compound  symmetry  system  method  result
HfNbO4  P-1  -  r2SCAN+D4  ΔH_f -3.28 eV per atom
Rb2Zn3O4  C2/c  -  HSE06  calculated bandgap 3.08 eV
TlPrHgTe3  Cmcm  -  r2SCAN+rVV10  volume 33.7 Å3/atom
KLaCo4P4  P4/mmm  -  r2SCAN  density 5.27 g/cm³; cohesion energy 4.49 eV per atom; total density of states (TDOS) at E_F 0.562 per eV per atom
Hf2Nb3Ir3  P63/mcm  -  r2SCAN  net spin moment 0.00 Bohr magnetons per atom
LiSrSF  P4/nmm  -  HSEsol  net spin moment 0.00 Bohr magnetons per atom
ScB2CO6  P1  -  r2SCAN  density 2.67 g/cm³; formation energy with respect to competing phases 125 meV per atom; cohesion energy 6.57 eV per atom
CaIr3Si2  P6/mmm  -  r2SCAN  volume 16.3 Å3/atom
BaFe2O2S2  Pmna  -  r2SCAN  ΔH_f -1.71 eV per atom
NbPS  Immm  -  HSE06  ΔH_f -0.97 eV per atom
Lu2RhZn  Fm-3m  -  PBE  net spin moment 0.00 Bohr magnetons per atom
YPdAs  P-62m  -  r2SCAN  net spin moment 0.00 Bohr magnetons per atom
NbVO4  I41  -  r2SCAN+rVV10  net spin moment 0.33 Bohr magnetons per atom
EuAs2O4  C2/m  -  r2SCAN+U, with Eu²⁺ and U = 5 eV  position of the lowest unoccupied 4f level (r2SCAN+U) 12.4 eV; r2SCAN+U energy of the highest occupied 4f state 1.9 eV
LiTi3C2  P63/mmc  -  r2SCAN  max. atomic moment 0.27 μB; magnetization 0.00 T; magnitude of the spin polarization at the Fermi level 0.0 %; energy change from FM to the most stable non-FM ordering -10 meV per magnetic atom
Pd2TeO6  P312  transition: Néel  r2SCAN linear response, mean field  mean-field Néel temperature T_N from linear-response theory 143 K